First-principles data

Cu$_{3}$Pt$_{2}$Ag$_{4}$ (Fmm2) by DFT-r2SCAN -> DOS near E$_{F}$ (about ±0.4 eV) 0.338 states/eV per atom, formation energy referenced to the I4/mmm phases of Pt$_{5}$Ag$_{4}$ and Cu$_{5}$Ag$_{4}$ -48.65 meV/atom
Ir$_{2}$Bi$_{2}$TeS (P2$_{1}$) by MS2 (remark: doubtful: it includes the strain energy of another functional's geometry) -> formation energy referenced to the P213 phases of IrBiTe and IrBiS 54.81 meV/atom
TiCoAl$_{2}$, film with its surfaces parallel to the (11-20) planes, approximately 8 Å thick, indexed in the ordered unit cell, with Ge on the outermost Al sites by DFT-r2SCAN (remark: doubtful: the run may have ended in a false, metastable or unconverged electronic or spin state) -> WF 3.8 eV
4Hb-TaSe$_{2}$ (P6$_{3}$/mmc), Sn incorporated on the Se sublattice (site 2 of 2), substitution level 1/24 by optB88-vdW (remark: doubtful: it includes the strain energy of another functional's geometry) -> substitution energy 2.6 eV
CsRb$_{3}$Zn$_{2}$Sn$_{2}$ (Pm), Al incorporated on the Zn sublattice, substitution level 1/8 by DFT-HSE06 -> calculated widest gap in the density of states around E$_{F}$ 0.320 eV, calculated energy separation between the highest filled and lowest empty states 0.320 eV, total spin moment m$_{s}$ of the cell 1 Bohr magnetons, highest spin moment of any atom 0.118 Bohr magnetons
BaAu$_{3}$Tl$_{3}$ (Pmmn) by DFT-HSE06 -> calculated energy band gap 0.0 eV
A15 V3As (Pm-3n) by DFT-HSE06 -> calculated energy band gap 0.0 eV [experimental value: band gap = 0 eV (A15, a metal, no gap)]
Pb7SSe5Te (Cm), neutral Pb vacancy (site 5 of 7), 42-atom cell by BEEF-vdW -> calculated widest gap in the density of states around E$_{F}$ 0.690 eV, calculated energy separation between the highest filled and lowest empty states 0.000 eV
monoclinic La$_{2}$SiO$_{5}$, Ba incorporated on the La sublattice (7-fold site), substitution level 1/8 by DFT-PBEsol -> total spin moment m$_{s}$ of the cell 1 Bohr magnetons, highest spin moment of any atom 0.252 Bohr magnetons
YAuBi$_{2}$ (P4/mmm), neutral antisite Y on the Bi sublattice, 32-atom supercell by DFT-HSE06 -> DOS near E$_{F}$ (about ±0.4 eV) 0.359 states/eV per atom
GeSiC (I4$_{1}$md) by DFT-PBEsol -> V/N 14 Å³ per atom
Ca$_{3}$Au$_{2}$Zn$_{9}$ (C2/m), neutral antisite Au on the Ca sublattice (next to 2 Au and 14 Zn), 28-atom host supercell, chemical potentials taken from the elemental phases by DFT-PBEsol -> defect formation enthalpy ΔH$_{f}$ 1.6 eV
Li3RuO4 (P2/c), Cl substituting for O (next to 5 Li and 1 Ru), 1 in 16 by evGW0@r²SCAN -> calculated widest gap in the density of states around E$_{F}$ 2.226 eV, calculated energy separation between the highest filled and lowest empty states 2.226 eV
ZrRhZnIn (F-43m), (110) surface, 4.6 Å film by PBEsol+DMFT -> largest local d moment surviving at long times in the paramagnet 0.059 Bohr magnetons, highest instantaneous on-site magnetic moment of the d electrons 1.200 Bohr magnetons, mass enhancement m*/m 1.029
MnRh3Ga2 (P2/m) by AM05 -> calculated energy band gap 0.0 eV
MgZn$_{2}$P$_{2}$(11-20) surface (P-3m1), 5.9 Å thick by DFT-HSE06 -> calculated energy band gap 1.3 eV
Pd$_{3}$AuZn(001) surface (C2/c), 6.8 Å thick by SevenNet-0 (machine-learned potential) -> E$_{surf}$ 1.2 J/m^2
melilite-type Ba$_{2}$CuGe$_{2}$O$_{7}$(100) surface, 4.2 Å thick by PBEsol+U -> magnetic moment 0.1 μ_B/atom
V$_{2}$CrW (Imm2) by DFT-r2SCAN -> crystal density 10.44 g/cm^3, mean NN distance 2.563 Å, mean V–neighbor distance (8 nearest neighbors) 2.604 Å, mean Cr–neighbor distance (8 nearest neighbors) 2.572 Å
Ba3Sr4O7 (Immm) by DFT-HSE06 -> a 3.758 Å, unit-cell edge length b 5.328 Å, c-axis length 26.42 Å
Sc3Ag3TeSe5 (P31m) by SCAN+rVV10 -> V/N 22 Å³ per atom
LuH$_{2}$O$_{2}$Cl (Pnma), S incorporated on the Cl sublattice, substitution level 1/8 by MACE-MPA-0 (machine-learned potential) -> substitution energy 2.7 eV
ZrPdGe(001) surface (Pnma), 3.8 Å thick by DFT-PBEsol -> E$_{surf}$ 2.1 J/m^2
Pb$_{3}$Sn$_{2}$Se$_{2}$Te$_{3}$(100) surface (C2/m), 19.1 Å thick by DFT-PBEsol (remark: doubtful: the gap is so narrow that the bands may be crossed or inverted) -> calculated lowest direct bandgap 0.089 eV